Computed values

Si(100) slab with Cl surface coverage of 1.7 atoms per square nanometre, built from the bare p(2×2) surface with buckled dimers, reaction 1/2 Cl2(g) → Cl(surface), in-plane supercell area: 1.18 nm2
functional: r²SCAN+rVV10
remark: this method missed its lab check on metals
mean energy change of the reaction on going from zero to this coverage: -2.83 eV